1. Fe3Pt4Ni2 in C2/m, (100) surface, 7.8 Å film: GGA-PBEsol density of states within about 0.2 eV of the Fermi level 1.080 states/eV per atom, largest spin moment on one atom 3.070 μB